formula & symmetry & case & method & remark & result \\
\hline
monoclinic ZrO$_{2}$ & P2$_{1}$/c & Ti atom occupying a Zr lattice site, spin-1/2 center with charge +1 and roughly C1 symmetry & DD-PBE0 on HSE06 geometries & a lower, rearranged state exists & summed spin population Σρ(O) 1.06 electrons; summed spin population Σρ(Ti) -0.03 electrons; summed spin population Σρ(Zr) -0.03 electrons \\
CH$_{2}$NC on Si-terminated Mo$_{5}$Si$_{3}$(110) & - & - & r2SCAN+rVV10//rev-vdW-DF2 & the same calculation in rev-vdW-DF2 missed its lab check & ΔE$_{form}$ with CH$_{4}$, NH$_{3}$ and H$_{2}$ gases as the energy reference 3.49 eV \\
AlH$_{2}$* → AlH* + H* on RuAl(100) & - & - & non-spin-polarized r2SCAN+rVV10//rev-vdW-DF2 in VASP & the same calculation in rev-vdW-DF2 missed its lab check; these minima needn't be the lowest & forward energy barrier measured from the nearest reactant-side minimum along the reaction path 1.076 eV; intrinsic reverse barrier from the local minimum adjoining the transition state on the product side 0.261 eV \\
the gas-phase ion-pair formation e⁻ + C6H5Cl → C6H4Cl⁺ (SMILES Clc1[c]cccc1) + H⁻ + e⁻ & - & parent molecule: chlorobenzene & ωB97M-V//ωB97X-D3(BJ) & not checked against measurements & thermochemical threshold E$_{th}$(0 K) 12.68 eV \\
amorphous In-Ga-O with In:Ga = 3:1 & - & O atom (bonded to 2 In and 1 Ga; 3.58 Å from the defect) at interstitial H (charge -1; as a hydroxyl; nearest metals In at 2.6 Å, In at 2.8 Å, In at 2.8 Å, In at 2.9 Å and Ga at 3.0 Å) & DFT-r2SCAN & such values missed their lab check; a learned potential made the glass; the structure isn't a minimum in HSE06; it may ionize in a larger cell; metals trap two of the electrons, and in HSE06 such forms are almost never as stable as charge +1; includes a lasting rearrangement of the glass & ¹⁷O quadrupolar coupling constant C_Q 5.37 MHz; EFG asymmetry parameter η 0.59 \\
amorphous In-Ga-Zn oxide (In:Ga:Zn = 5:1:6) & - & mean spectrum of 8 random O atoms, defect-free, quenched sample 3, 1 eV broadening, energy scale calibrated to ZnO's measured peak & r2SCAN with a full core hole & such values missed their lab check; a learned potential made the glass & oxygen K-edge photoabsorption onset (defined by σ reaching 0.25 Mb) 531.71 eV; O K-edge XAS centroid (528–548 eV) 538.47 eV; photon energy at the only peak of the oxygen K-edge X-ray absorption spectrum 533.8 eV \\
gas-phase reaction AlH(CH3)Cl → AlCl + CH4 & - & - & transition-state theory on r2SCAN-D4//PBE0-D3(BJ) with Lindemann falloff & the same calculation in ωB97M-V missed its lab check on main-group rates; the program warned about an electronic state & log10 of the rate coefficient in s⁻¹ at 300 °C with N$_{2}$ as bath gas at 100 Pa -15.5 \\
Pca2₁ ZrO$_{2}$ with 6.25% Ge on the cation sites & - & (111) film, +1% biaxial strain, one Zr$_{30}$Ge$_{2}$O$_{64}$ SQS & r2SCAN+rVV10 & - & ECN(Ge) 5.5; average first-shell bond length of Ge 1.917 Å; ECN(Zr) 6.4; average first-shell bond length of Zr 2.136 Å; ECN(O) 3.2; average first-shell bond length of O 2.117 Å \\
Ti(CH3NCH2)(N(CH3)2)Cl2 adsorbed on Si-terminated C54-TiSi2(111) & - & - & RPBE//rev-vdW-DF2 & the same calculation in rev-vdW-DF2 missed its lab check & ΔE$_{f}$ (vs. Ti(s), CH$_{4}$(g), NH$_{3}$(g), HCl(g), H$_{2}$(g)) 2.21 eV \\
gaseous Co(SiH3)(CO)4 & - & name: tetracarbonyl(silyl)cobalt & r2SCAN-D4//ωB97X-D3(BJ) & not checked against measurements; the double hybrid and the other functionals disagree & vertical IP 9.02 eV; adiabatic ionization energy 8.41 eV; VEA 0.30 eV; adiabatic electron affinity 1.15 eV; vertical detachment energy (VDE) of the anion 2.11 eV \\
bare (111) surface of Cu$_{2}$O & - & ordered monolayer of the carboxylic acid C13H26O2 (R-COOH → RCOO* + H*, R = dodecyl, H* on a surface anion), grafting density 4.84 molecules/nm², 3 per simulation cell & rev-vdW-DF2 & this kind of calculation missed its lab check; such tilts were far too large; a non-stoichiometric surface may be more stable; not every molecule is bonded to the surface; protons moved, so the layer isn't quite the equation's product; includes a rearrangement of the surface & average tilt of the tails away from the perpendicular to the surface 36 deg \\
aqueous conversion of [Fe(C2H3N3)(H2O)5]²⁺ (octahedral, quintet, ligand bound by 1 ring N, protonated at ring N) to [Fe(C2H3N3)(H2O)4]²⁺ (trigonal bipyramidal, quintet, ligand bound by 1 ring N, protonated at ring N) & - & balanced by liquid water; ligand, in any protonation state: 1,2,4-triazole & PBE0-D3(BJ)/SMD//B3LYP-D4 with no outer waters & not checked against measurements & ΔG° at 25 °C 19.2 kJ mol⁻¹ \\
an extra In atom in amorphous SiO2 of low density & - & charge 0, mean over cells' lowest sites & DFT-r2SCAN & this method missed its lab check; the glass is a bond-switching model & minimum interatomic distance to In 3.13 Å \\
gas-phase electron-impact dissociative ionization AlCl(NH$_{2}$) + e⁻ → NH$_{2}$⁺ + AlCl + 2e⁻ & - & - & ωB97M-V//ωB97X-D3(BJ) & not checked against measurements & thermochemical threshold E$_{th}$(0 K) 13.40 eV \\
amorphous In-Al-Zn oxide (In:Al:Zn = 3:1:2) & - & - & DFT-r2SCAN & a learned potential made the glass; not checked against measurements & mean electron effective mass, m$_{e}$* 0.240 m₀; optical dielectric constant 4.09; density 5.88 g/cm³ \\
β-Si$_{3}$N$_{4}$(0001) covered with NH$_{2}$ (6.0 nm⁻²) and NH (6.0 nm⁻²) & - & band of the less bonded N-H stretch of hydrogen-bonded NH2 bonded to Mo and Si (one mode per cell) at the reacting site after the step Mo(CO)6 → Mo(CO)5* + CO, lateral cell size 1.5 nm² & r2SCAN+rVV10 & not checked against measurements; the product may have lower forms & IR band intensity per simulation cell (electric field along the surface normal) 1.6 km/mol \\
GaN(10-10)-supported Mo_3 cluster (bare support) & - & non-reacted adsorption configuration & DFT-PBEsol & the same calculation in r2SCAN+rVV10 missed its lab check; rests on an intact structure that is metastable against reacting with the surface & energy of the heaped or upright form less the flat-lying form 0.94 eV \\
Cu (111), bare & - & reaction [I]* + Ru(EtCp)2 → EtCp* + [I]Ru(EtCp) (Ru(EtCp)2 = bis(ethylcyclopentadienyl)ruthenium) at a full inhibitor layer of iodoethane (bound by EtI → C2H5* + I*; 2.7 per nm²), less one molecule per cell,, lateral cell area: 1.48 nm² & rev-vdW-DF2//r2SCAN+rVV10 & not checked against measurements; an unconfirmed saddle & apparent activation energy relative to the separated reactants 1.22 eV; E$_{TS}$ − E$_{IS}$, with the adsorbed state as initial state (IS) 2.15 eV \\
dissociative electron attachment to gas-phase WS yielding S⁻ and W & - & - & PBE0-D3(BJ)//ωB97X-D3(BJ) & not checked against measurements; includes a large, rough spin-orbit shift; a ground state's spin is unsure & thermochemical threshold E$_{th}$(0 K) 2.66 eV \\
diamond cubic Si & Fd-3m & Co on Si's site, charge 0, spin 1/2, about C3v symmetry, nucleus: Si with 4 Si at 2.34 to 2.36 Å, 3.91 Å from the atom with the most spin, mean of 3 alike & DD-PBE0 on HSE06 geometries & not fully relaxed; may be spin-contaminated; the isotropic part lacks core polarization & ²⁹Si isotropic hyperfine coupling constant -21.2 MHz; b(²⁹Si) (A∥ = a + 2b) -3.67 MHz \\
the reaction CHC* → C2* + H* on Si-terminated HfSi(210) (axes b < c < a) & - & - & RPBE//rev-vdW-DF2 & not checked against measurements & energy of reaction with all species adsorbed separately 0.35 eV \\
bare NiSi(010), in the setting Pnma, whose b is the shortest axis & - & surface Ni atom (bonded to 5 Si, and to Si of the adsorbate; level with the adsorbate-free surface's top heavy atom) beside reacted Si2H6 (split into H4Si2 (on Ni) and 2 × H (on Si)), coverage 0.89 per nm² & PBEsol ΔSCF on r2SCAN+rVV10 geometries & its lab check passed, but had no case like this; the thin slab distorts; the surface is metastable, as it has a lower form; other products may be lower & E$_{B}$(Ni 2p3/2) − E$_{B}$(substrate Ni 2p3/2) -0.40 eV \\
gaseous WF5Cl & - & name: chloropentafluorotungsten & ωB97M-V//ωB97X-D3(BJ) & not checked against measurements & vertical IP 12.90 eV; adiabatic ionization energy 11.61 eV; VEA 3.17 eV; adiabatic electron affinity 3.57 eV; vertical detachment energy (VDE) of the anion 4.04 eV \\
2H-AlN & - & interstitial N adjacent to an interstitial H atom, charge +1, spin 1/2, about C1 symmetry, nucleus: Al with 4 N at 1.84 to 1.88 Å, 1.86 Å from the atom with the most spin & DD-PBE0 on HSE06 geometries & - & ²⁷Al quadrupolar coupling constant 7.91 MHz; site spin magnetisation (Voronoi-cell integration) -0.002 electrons \\